ZnSiN2 (P3m1, #156), (0001) plane strained biaxially by +0.75%
functional: LAK
E(ε) − E(0): 1.193 meV atom⁻¹
⟨σ_∥⟩ (tension positive): 3.178 GPa